DFT-PBEsol predicts that the band of the O-H stretch of OH bonded to Hf (one mode per cell) at the reacting site after the step Hf-O-H* + TiCl4 → Hf-O-TiCl3* + HCl (earlier: HfCl4 binds at O-H and loses Cl as HCl, then H2O replaces the grafted group's Cl with OH, releasing HCl (three times)) on α-cristobalite SiO₂(101) surface with 4.9 single silanol groups per nm² (cell area 1.6 nm²) (remark: the product may have lower forms) has a mean length of the stretching bonds of 0.969 Å.